Calculations on the gas-phase ion-pair formation e⁻ + LaH(iPr)2 → LaH(iPr)⁺ + iPr⁻ + e⁻ with B2GP-PLYP-D3(BJ)//ωB97X-D3(BJ) (remark: not checked against measurements) yield a thermochemical threshold energy at 0 K of 7.82 eV.
With B2GP-PLYP-D3(BJ)//ωB97X-D3(BJ), we obtain for the gas-phase ion-pair formation e⁻ + Co(CO)2(NO)(PMe3) → Co(CO)2(NO)⁻ + PMe3⁺ + e⁻ (remark: not checked against measurements) a thermochemical threshold energy at 0 K of 8.05 eV.